DFT results

r2SCAN meta-GGA gives substitutional Cu on the Au site (Cu_Au) (site 1 of 3) in orthorhombic Pd2Au5Ag [No. 55] (1 in 20) a cell length a of 5.733 angstrom, a b-axis lattice constant of 11.46 angstrom, a c-axis lattice parameter of 4.045 angstrom, a mean dopant-site bond length (CN = 12) of 2.821 angstrom and a relative change in volume per atom of -0.943 %.